Ba-doped tetragonal (P42/nmc) HfO2 with Ba on 3.12% of cation sites and compensating vacancies on 1.56% of O sites, clamped to the polar phase's (001) plane at +2% biaxial strain, in its own lowest orientation, one quasi-random Hf31BaO63 cell; HSE06 on r2SCAN+rVV10 geometries (remark: the same calculation in r2SCAN+rVV10 missed its lab check; the tetragonal cell is distorted, and is tetragonal only on average); energy difference from the polar Pca2_1 film, E − E_film(Pca2_1): 69.7 meV per formula unit
zinc-blende Ge0.5Si0.5 (#216), substitutional Ta on the Ge site (Ta_Ge), ordered model, charge -1, 2 unpaired electrons, no free-carrier scattering, 1e20 defects/cm³; r2SCAN + T-matrix and Boltzmann transport (remark: this method missed its lab check on dopants that give free carriers; leaves out scattering by the defect's spin or reorientation; the real, disordered material conducts heat much less well); mean defect scattering rate of 0.5 THz phonons: 0.055 ns⁻¹; mean defect scattering rate of 1 THz phonons: 1.1 ns⁻¹; mean defect scattering rate of 1.5 THz phonons: 9.0 ns⁻¹; mean defect scattering rate of 2 THz phonons: 160 ns⁻¹; mean defect scattering rate of 3 THz phonons: 130 ns⁻¹; mean defect scattering rate of 4 THz phonons: 77 ns⁻¹
aqueous cleavage of the Sb-O bond of Sb(OH)2-OSb(OH)2 (a cluster model of the native oxide of a III-V compound of Sb) by HF2⁻, 3 further explicit waters, etchant at 1 mol/L, an alternative to the lowest path found, associative path; r2SCAN-D4/SMD//B3LYP-D4 (remark: this method missed its lab check; rough, as a constrained structure stands in for a saddle); effective activation Gibbs energy at 25 °C (maximum rise above the lowest preceding minimum, reactants included): 23.7 kJ mol⁻¹
1T-PtSe2 monolayer, free-standing, with one top-side Se point vacancy and one W atom, where it lands from above, in a periodic sheet of 47 atoms; r2SCAN+rVV10; E_HOMO vs. vacuum level on the side with the atom: -5.17 eV; E_LUMO vs. vacuum level on the side with the atom: -4.64 eV
Pd5AgP (P4/mmm); r2SCAN + Boltzmann transport (remark: this method missed its lab check); ρa(373 K), phonon-limited: 11.4 micro-ohm cm; electron-phonon resistivity at 373 K along [001]: 13.7 micro-ohm cm; ρph,avg at 373 K (average over directions): 12.1 micro-ohm cm
free pair of neutral potassium and mercury atoms, lowest electronic state found, relative to the separate atoms; scalar-relativistic Hartree-Fock (remark: not checked against measurements); two-body interaction energy at 1.3 Å separation: 55.00 eV; two-body interaction energy at 1.4 Å separation: 38.83 eV; two-body interaction energy at 1.5 Å separation: 27.83 eV; two-body interaction energy at 1.6 Å separation: 20.26 eV; two-body interaction energy at 1.8 Å separation: 11.22 eV; two-body interaction energy at 2 Å separation: 6.475 eV
Ta2O5 in non-crystalline form, one H2O molecule, at one cell's bottleneck, in a ring of 5 Ta and 5 O atoms, centred 1.7 Å from the nearest atom of the undisturbed glass, closest contact H to O 1.77 Å; r2SCAN+rVV10 (remark: a learned potential made the glass; for the intact gas, which may also react with the glass; a lower path may be missing); hop distance over the barrier: 3.8 Å; maximum displacement of any glass atom between the initial and final states of the hop: 0.6 Å; energy barrier for that single jump from its higher-energy side at coarser settings: 0.42 eV; hopping barrier for that one jump from its deeper minimum, using coarser settings: 1.75 eV
YPtIn intermetallic (#189), r2SCAN structure; HSE06 + Boltzmann transport with a constant mean free path (remark: the same calculation in r2SCAN missed its lab check; so anisotropic that a polycrystal's value can lie far from the mean); effective carrier density derived from the magnitude of the averaged Hall coefficient at 295 K: 1.38 ×10²² cm⁻³; ratio of Hall mobility to mean free path (in nm) at 295 K: 3.02 cm²/Vs
amorphous InGaZnO_x (In/Ga/Zn molar ratio 2/1/1), O atom (bonded to 1 In, 1 Ga and 1 Zn; to 1 In, 1 Ga and 2 Zn without the defect; 3.92 Å from the defect) at an O vacancy holding two H (charge +2; as one H on metal and a hydroxyl; the missing O was bonded to 3 In; nearest metals In at 1.9 Å, In at 2.1 Å, In at 2.3 Å, In at 3.1 Å and Ga at 3.3 Å); r2SCAN meta-GGA (remark: not checked against measurements; a learned potential made the glass; without the cell's charged background, about 0.2 eV higher per unit of positive charge; with the core hole its sign may differ); initial-state oxygen 1s core-electron binding energy minus its mean value in the film without defects: 0.28 eV; initial-state contribution to the O 1s binding energy shift, referenced to the same atom with no defect present: 0.06 eV
pristine C54-TiSi2(001), reaction [C5H4N]* + MoO2Cl2 → Cl* + [C5H4N]MoO2Cl* at a full inhibitor layer of pyridine (bound by pyridine → C5H4N* + H*; 3.8 per nm²), 1.57 nm² cell, gas at 10 Pa; transition-state theory on optB88-vdW//r2SCAN+rVV10 (remark: not checked against measurements; from a constrained structure, not a true saddle; the adsorbed precursor is ionized, so this holds only at about one per cell; the slab has a lower form; with estimated vibrations); base-10 logarithm of the unimolecular rate constant from the adsorbed state in s⁻¹ at 400 °C: 2.9
TaF5 adsorbed on bare anatase TiO2(101), coverage 0.86 per nm², intact; r2SCAN+rVV10; shortest F-Ti bond length between adsorbate and surface: 2.16 Å; shortest Ta-O bond length between adsorbate and surface: 2.01 Å; largest change in Ta–F bond distance upon adsorption: 0.173 Å
gas-phase reaction Zr(NMe2)(OMe)3 → ZrH(OMe)3 + MeN=CH2; CCSD(T)//PBE0-D3(BJ) (remark: not checked against measurements); reaction enthalpy change, ΔH_rxn (298 K): 184.6 kJ mol⁻¹
free-standing (100) slab of polar orthorhombic (Pca21) ZrO2 with 6 cation layers, polar axis c, with 2 HCl taken up on each face per 26 Å² cell; LDA on r2SCAN+rVV10 geometries (remark: not checked against measurements; sensitive to the arrangement of H); magnitude of the vacuum-level offset between the two faces: 0.00 eV
SiO2/Si3N4 interface, Si atom (bonded to 3 N at 1.80 to 2.12 Å; 3.4 Å from the defect's centre; 6.3 Å into the amorphous Si3N4 from the interface) at an N vacancy (charge -2; spin moment 1 μB; 4.6 Å into the amorphous Si3N4 from the interface) in a stack; r2SCAN ΔSCF on HSE06 geometries (remark: atoms' shifts narrowly missed their lab check; one small model of the interface; the mean of any spin-split line; atoms move off their sites; the frozen core made Si's shifts 12% too large in test molecules); ΔEB(Si 2p) referenced to the average line position inside the a-Si3N4 layer without the defect: -2.60 eV
F occupying the oxygen site in amorphous 3:1:1 In-Ga-Zn oxide, mean over sites, Fermi level at the conduction band minimum, against ½F2 and ½O2; r2SCAN meta-GGA (remark: a learned potential made the glass; not checked against measurements; the sites that gave a value needn't be typical; some sites trap no further electrons; some of its traps are shallow in r2SCAN, and may ionise in a larger cell); formation energy of the defect in the -1 charge state: 0.78 eV
amorphous InGaZnO_x (In/Ga/Zn molar ratio 1/2/1), O atom (neighbours Ga at 1.86 Å (which has 3 O), Ga at 1.97 Å (5 O), In at 2.13 Å (5 O); 2.78 Å from the defect) at an O vacancy (charge +1; the missing O was bonded to 2 Ga and 1 Zn; nearest metals Zn at 1.8 Å, Ga at 1.8 Å, Ga at 2.9 Å, Ga at 3.2 Å and Ga at 3.2 Å); r2SCAN meta-GGA (remark: not checked against measurements; a learned potential made the glass; this form is never the stable one in HSE06); one-third of the trace of the ¹⁷O hyperfine tensor: -35.3 MHz; smallest-magnitude principal component of the oxygen-17 hyperfine interaction: -26.8 MHz; oxygen-17 principal hyperfine parameter A of intermediate magnitude: -27.1 MHz; principal ¹⁷O hyperfine coupling constant of largest magnitude: -52.1 MHz